CrB2 (space group P63/mmc)
functional: r2SCAN
wavelength of the dip in R(λ): 620 nm
reflectivity at the dip wavelength: 44 %

Ba3Pt4Zn4 (space group I-43m)
functional: r2SCAN
wavelength of the dip in R(λ): 720 nm
reflectivity at the dip wavelength: 40 %